Computed values

amorphous oxide with a metal composition of In:Ga:Zn = 1:3:6, O atom (bonded to 4 Zn at 1.92 to 2.14 Å), quenched, defect-free, sample ID 4 / r²SCAN (remark: such values missed their lab check; a learned potential made the glass) / quadrupole coupling C_Q of ¹⁷O: -1.35 MHz / field-gradient asymmetry η: 0.56
InGaZnO4 (amorphous), O atom (bonded to 2 Ga and 1 Zn at 1.84 to 1.93 Å), quenched, defect-free, sample ID 2 / r²SCAN (remark: such values missed their lab check; a learned potential made the glass) / quadrupole coupling C_Q of ¹⁷O: 4.15 MHz / field-gradient asymmetry η: 0.70
In2O3 (amorphous), O atom (bonded to 3 In; 3.03 Å from the defect) at an O vacancy (charge +2; the missing O was bonded to 3 In; nearest metals In at 2.4 Å, In at 2.6 Å, In at 2.8 Å, In at 3.8 Å and In at 3.9 Å) / r²SCAN (remark: such values missed their lab check; a learned potential made the glass) / quadrupole coupling C_Q of ¹⁷O: 4.32 MHz / field-gradient asymmetry η: 0.69
amorphous oxide with a metal composition of In:Ga:Zn = 1:3:2, O atom (bonded to 2 Ga and 1 Zn at 1.82 to 1.96 Å), quenched, defect-free, sample ID 7 / r²SCAN (remark: such values missed their lab check; a learned potential made the glass) / quadrupole coupling C_Q of ¹⁷O: 5.78 MHz / field-gradient asymmetry η: 0.65
amorphous In-Zn mixed oxide with a molar In-to-Zn ratio of 1:1, O atom (bonded to 3 In and 1 Zn; 3.74 Å from the defect) at an O vacancy holding one H (charge +1; as H on metal; the missing O was bonded to 1 In and 3 Zn; nearest metals Zn at 1.9 Å, In at 1.9 Å, Zn at 2.1 Å, Zn at 2.6 Å and Zn at 3.3 Å) / r²SCAN (remark: such values missed their lab check; a learned potential made the glass) / quadrupole coupling C_Q of ¹⁷O: -2.97 MHz / field-gradient asymmetry η: 0.47
amorphous oxide with a metal composition of In:Ga:Zn = 4:1:1, O atom (bonded to 2 In and 2 Zn; to 2 In, 1 Ga and 1 Zn without the defect; 2.95 Å from the defect) at an O vacancy (charge +2; the missing O was bonded to 3 In and 1 Zn; nearest metals In at 2.4 Å, In at 2.6 Å, Zn at 2.6 Å, In at 2.7 Å and In at 3.3 Å) / HSE06 on r2SCAN geometries (remark: such values missed their lab check; a learned potential made the glass) / quadrupole coupling C_Q of ¹⁷O: 3.59 MHz
amorphous In-Zn mixed oxide with a molar In-to-Zn ratio of 1:5, O atom (bonded to 1 In and 3 Zn; 3.96 Å from the defect) at an O vacancy holding one H (charge +1; as H on metal; the missing O was bonded to 4 Zn; nearest metals Zn at 1.8 Å, Zn at 1.8 Å, Zn at 2.4 Å, Zn at 2.9 Å and Zn at 3.1 Å) / HSE06 on r2SCAN geometries (remark: such values missed their lab check; a learned potential made the glass) / quadrupole coupling C_Q of ¹⁷O: 3.00 MHz
amorphous Ga-Zn mixed oxide with a molar Ga-to-Zn ratio of 5:1, O atom (bonded to 3 Ga and 1 Zn; 2.14 Å from the defect) at an O vacancy holding one H (charge -1; as H on metal; the missing O was bonded to 3 Ga; nearest metals Ga at 1.5 Å, Ga at 1.7 Å, Ga at 1.9 Å, Ga at 3.3 Å and Ga at 3.5 Å) / LAK on r2SCAN geometries (remark: such values missed their lab check; a learned potential made the glass; metals trap two of the electrons, and in HSE06 such forms are almost never as stable as charge +1) / quadrupole coupling C_Q of ¹⁷O: -2.16 MHz
amorphous In-Ga oxide (In:Ga = 1:2), O atom (of a hydroxyl; neighbours In at 2.09 Å (which has 5 O), In at 2.15 Å (6 O); H at 0.977 Å; 0.98 Å from the defect) at an O vacancy holding two H (charge +2; as one H on metal and a hydroxyl; the missing O was bonded to 1 In and 2 Ga; nearest metals Ga at 1.8 Å, In at 2.1 Å, Ga at 2.2 Å, In at 3.3 Å and Ga at 3.6 Å) / LAK on r2SCAN geometries (remark: such values missed their lab check; a learned potential made the glass; the structure isn't a minimum in HSE06; the sign means little, as η is near 1) / quadrupole coupling C_Q of ¹⁷O: 5.93 MHz / field-gradient asymmetry η: 0.93
amorphous Ga-Zn mixed oxide with a molar Ga-to-Zn ratio of 1:5, O atom (bonded to 1 Ga and 3 Zn; 3.94 Å from the defect) at interstitial H (charge +1; as a hydroxyl; nearest metals Zn at 2.3 Å, Zn at 2.4 Å, Zn at 2.5 Å, Zn at 2.7 Å and Zn at 2.7 Å) / LAK on r2SCAN geometries (remark: such values missed their lab check; a learned potential made the glass; includes a lasting rearrangement of the glass) / quadrupole coupling C_Q of ¹⁷O: -2.66 MHz
amorphous oxide with a metal composition of In:Ga:Zn = 2:1:1, O atom (bonded to 3 In and 1 Zn; 2.81 Å from the defect) at an O vacancy holding two H (charge +2; as one H on metal and a hydroxyl; the missing O was bonded to 2 In and 2 Zn; nearest metals Zn at 1.9 Å, In at 2.2 Å, In at 2.2 Å, Zn at 2.6 Å and Zn at 3.5 Å) / r²SCAN (remark: such values missed their lab check; a learned potential made the glass) / quadrupole coupling C_Q of ¹⁷O: -1.22 MHz / field-gradient asymmetry η: 0.41
amorphous oxide with a metal composition of In:Ga:Zn = 4:2:3, O atom (bonded to 1 In and 2 Zn at 1.92 to 2.09 Å), quenched, defect-free, sample ID 3 / HSE06 on r2SCAN geometries (remark: such values missed their lab check; a learned potential made the glass) / quadrupole coupling C_Q of ¹⁷O: 5.02 MHz
amorphous In-Ga-Zn oxide (In:Ga:Zn = 3:1:2), O atom (bonded to 2 Ga and 1 Zn; 2.56 Å from the defect) at an O vacancy (charge +2; the missing O was bonded to 1 In, 1 Ga and 2 Zn; nearest metals Ga at 1.9 Å, In at 2.4 Å, Zn at 2.4 Å, Zn at 2.9 Å and Zn at 3.0 Å) / LAK on r2SCAN geometries (remark: such values missed their lab check; a learned potential made the glass; includes a lasting rearrangement of the glass) / quadrupole coupling C_Q of ¹⁷O: 3.03 MHz
amorphous Ga-Zn mixed oxide with a molar Ga-to-Zn ratio of 2:1, O atom (bonded to 3 Ga; 2.68 Å from the defect) at interstitial H (charge -1; as H on metal; nearest metals Ga at 1.7 Å, Ga at 1.8 Å, Ga at 3.2 Å, Ga at 3.3 Å and Ga at 3.6 Å) / r²SCAN (remark: such values missed their lab check; a learned potential made the glass; usually not the lowest form at this charge; includes a lasting rearrangement of the glass) / quadrupole coupling C_Q of ¹⁷O: 5.93 MHz / field-gradient asymmetry η: 0.20
amorphous oxide with a metal composition of In:Ga:Zn = 10:1:1, O atom (bonded to 4 In; 3.24 Å from the defect) at an O vacancy holding one H (charge -1; as H on metal; the missing O was bonded to 4 In; nearest metals In at 2.2 Å, In at 2.2 Å, In at 2.2 Å, In at 2.3 Å and In at 3.6 Å) / HSE06 on r2SCAN geometries (remark: such values missed their lab check; a learned potential made the glass; it may ionize in a larger cell; metals trap two of the electrons, and in HSE06 such forms are almost never as stable as charge +1) / quadrupole coupling C_Q of ¹⁷O: 0.58 MHz
amorphous oxide with a metal composition of In:Ga:Zn = 1:1:2, O atom (bonded to 1 In and 2 Zn; 3.05 Å from the defect) at an O vacancy (charge 0; the missing O was bonded to 1 In, 1 Ga and 2 Zn; nearest metals Ga at 1.7 Å, Zn at 1.7 Å, In at 1.8 Å, Zn at 2.3 Å and In at 3.4 Å) / r²SCAN (remark: such values missed their lab check; a learned potential made the glass) / quadrupole coupling C_Q of ¹⁷O: -3.24 MHz / field-gradient asymmetry η: 0.48
amorphous oxide with a metal composition of In:Ga:Zn = 3:2:1, O atom (bonded to 1 In, 2 Ga and 1 Zn; 2.84 Å from the defect) at an O vacancy holding two H (charge +2; as one H on metal and a hydroxyl; the missing O was bonded to 2 In, 1 Ga and 1 Zn; nearest metals Ga at 1.9 Å, Zn at 2.4 Å, In at 2.7 Å, In at 3.0 Å and In at 3.7 Å) / LAK on r2SCAN geometries (remark: such values missed their lab check; a learned potential made the glass) / quadrupole coupling C_Q of ¹⁷O: 1.13 MHz
amorphous In-Zn mixed oxide with a molar In-to-Zn ratio of 5:1, O atom (bonded to 3 In; to 3 In and 1 Zn without the defect; 1.63 Å from the defect) at interstitial H (charge -1; as a hydroxyl; nearest metals Zn at 2.5 Å, In at 2.6 Å, In at 2.8 Å, In at 2.9 Å and In at 2.9 Å) / HSE06 on r2SCAN geometries (remark: such values missed their lab check; a learned potential made the glass; it may ionize in a larger cell; metals trap two of the electrons, and in HSE06 such forms are almost never as stable as charge +1; includes a lasting rearrangement of the glass) / quadrupole coupling C_Q of ¹⁷O: 4.64 MHz
amorphous In-Ga oxide (In:Ga = 2:1), O atom (bonded to 2 In and 2 Ga at 1.94 to 2.23 Å), defect-free, quenched sample 2 / r2SCAN with semicore states (remark: such values missed their lab check; a learned potential made the glass; the sign means little, as η is near 1) / quadrupole coupling C_Q of ¹⁷O: 1.11 MHz
amorphous In-Zn mixed oxide with a molar In-to-Zn ratio of 1:2, O atom (bonded to 2 In and 2 Zn at 2.04 to 2.26 Å), quenched, defect-free, sample ID 2 / r2SCAN with semicore states (remark: such values missed their lab check; a learned potential made the glass) / quadrupole coupling C_Q of ¹⁷O: -2.19 MHz
amorphous In-Ga-Zn oxide (In:Ga:Zn = 2:2:1), O atom (bonded to 2 In and 1 Ga; 3.91 Å from the defect) at interstitial H (charge -1; as a hydroxyl; nearest metals In at 2.6 Å, In at 2.6 Å, In at 2.7 Å, Ga at 2.8 Å and In at 2.8 Å) / LAK on r2SCAN geometries (remark: such values missed their lab check; a learned potential made the glass; it may ionize in a larger cell; metals trap two of the electrons, and in HSE06 such forms are almost never as stable as charge +1) / quadrupole coupling C_Q of ¹⁷O: 2.54 MHz
amorphous oxide with a metal composition of In:Ga:Zn = 1:2:1, O atom (neighbours Ga at 1.86 Å (which has 5 O), Zn at 1.95 Å (4 O), In at 2.08 Å (5 O); 3.62 Å from the defect) at an O vacancy holding one H (charge -1; as H on metal; the missing O was bonded to 1 In, 2 Ga and 1 Zn; nearest metals Zn at 1.8 Å, In at 2.2 Å, Ga at 2.4 Å, Ga at 3.1 Å and Zn at 3.4 Å) / HSE06 on r2SCAN geometries (remark: such values missed their lab check; a learned potential made the glass; it may ionize in a larger cell; metals trap two of the electrons, and in HSE06 such forms are almost never as stable as charge +1) / quadrupole coupling C_Q of ¹⁷O: 4.27 MHz / field-gradient asymmetry η: 0.20
Ga2O3 (amorphous), O atom (bonded to 3 Ga; 2.31 Å from the defect) at an O vacancy holding one H (charge -1; as H on metal; the missing O was bonded to 4 Ga; nearest metals Ga at 1.9 Å, Ga at 2.1 Å, Ga at 2.2 Å, Ga at 2.3 Å and Ga at 3.2 Å) / LAK on r2SCAN geometries (remark: such values missed their lab check; a learned potential made the glass; metals trap two of the electrons, and in HSE06 such forms are almost never as stable as charge +1) / quadrupole coupling C_Q of ¹⁷O: 4.78 MHz
amorphous Ga-Zn mixed oxide with a molar Ga-to-Zn ratio of 1:2, O atom (bonded to 2 Ga and 1 Zn at 1.81 to 1.99 Å) (the higher in coupling of 2 such), quenched, defect-free, sample ID 1 / LAK on r2SCAN geometries (remark: such values missed their lab check; a learned potential made the glass) / quadrupole coupling C_Q of ¹⁷O: 4.88 MHz
amorphous In-Ga mixed oxide with a molar In-to-Ga ratio of 3:1, O atom (bonded to 2 In and 2 Ga at 1.88 to 2.19 Å), quenched, defect-free, sample ID 4 / r²SCAN (remark: such values missed their lab check; a learned potential made the glass) / quadrupole coupling C_Q of ¹⁷O: -2.70 MHz / field-gradient asymmetry η: 0.88
amorphous In-Ga mixed oxide with a molar In-to-Ga ratio of 1:1, O atom (bonded to 2 In and 2 Ga; 3.08 Å from the defect) at an O vacancy (charge +2; the missing O was bonded to 2 In and 1 Ga; nearest metals Ga at 2.5 Å, In at 2.5 Å, In at 2.6 Å, Ga at 2.7 Å and In at 3.4 Å) / HSE06 on r2SCAN geometries (remark: such values missed their lab check; a learned potential made the glass; the sign means little, as η is near 1) / quadrupole coupling C_Q of ¹⁷O: 2.93 MHz